Calculated properties

Mo2GaC (space group R3m), (11-20) surface, 4.5 Å film | HSE06 | calculated band-gap energy 0.00 eV; vs experiment: bulk Mo2GaC (MAX phase, P63/mmc): band gap 0 eV (a metal, no gap)
monoclinic CaTiF₆ (space group No. 12), (100) surface plane, film 12.3 angstroms in thickness | HSEsol | calculated band-gap energy 6.76 eV
rhombohedral ordered Cd₀.₂₅Zn₀.₇₅Te (space group No. 160), (112̄0) surface plane, film 8.7 angstroms in thickness | r2SCAN | calculated band-gap energy 2.16 eV
monoclinic In₂Au₂Sn (space group No. 11), (010) surface plane, film 4.7 angstroms in thickness | PBEsol | calculated band-gap energy 0.00 eV
TiNbO₄, (110)-oriented slab, ~7 Å thick ({100} of the parent tetragonal lattice) | HSE06 | calculated band-gap energy 0.00 eV
La3PtTe2, (100) film, about 9 Å thick (on the ordered crystal's own axes), with Se for the outermost Te | PBEsol | calculated band-gap energy 0.00 eV
tetragonal Fe₂NiPt (space group No. 123) | PBEsol+SOC | calculated band-gap energy 0.00 eV
tetragonal ZnLaSn (space group No. 139) | HSE06 | calculated band-gap energy 0.00 eV
Sc2Pt4AlSi (space group Amm2), (010) surface, 8.8 Å film | optB88-vdW | calculated band-gap energy 0.00 eV
hexagonal CdO (space group No. 194) | LDA | calculated band-gap energy 0.00 eV; vs experiment: CdO (Fm-3m): optical gap 2.1 eV (mostly optical values, may exceed electronic gap)
Ba4SbBr5 (space group C2/m), (110) surface, 19.0 Å film | SCAN+rVV10 | calculated band-gap energy 1.77 eV
tetragonal CsAgBr₂ (space group No. 129) | GW (G0W0 from PBEsol) | calculated band-gap energy 3.12 eV
La₃Zn₂Al, (110)-oriented slab, ~13 Å thick | HSE06 | calculated band-gap energy 0.00 eV
trigonal ordered InSn₀.₅Si₀.₅O₃ (space group No. 157) | mBJ | calculated band-gap energy 3.25 eV
MoSiGe (space group P3212) | HSE06 | calculated band-gap energy 0.52 eV
cubic Ta₃Sn (space group No. 223) | HSE06 | calculated band-gap energy 0.00 eV; vs experiment: band gap 0 eV (A15, a metal, no gap)